Task: estimate the DFT (r2SCAN) result for Re2SbO6 (C2/c, No. 15) (relaxed using the r2SCAN functional, b the shortest axis and a the longest).
Answer: mean Fermi velocity 3.69 ×10⁵ m/s

Q: What does ωB97M-V//ωB97X-D3(BJ) give for the gas-phase dissociative ionization e⁻ + BCl2(OtBu) → BCl2⁺ + OtBu + 2 e⁻ (remark: not checked against measurements)?
A: The thermochemical threshold energy at 0 K is 13.09 eV.